According to PBE, In₂AlSb₃ (space group I4̄m2) has a calculated gap between filled and empty levels of 0.000 eV.
At the revPBE level, the Ti₂VC₂N(110) surface (space group I4mm) (6.3 Å film) shows a work function of 3.33 eV.
According to LDA, the (0001) surface of 4H-Ge (space group P63/mmc) (13.3 Å film, hydrogen-capped) has an electron affinity of 3.45 eV.
At the PBEsol level, Ta₂W₂TiC₅ (space group I4/mmm) shows a formation energy of -0.43 eV/atom.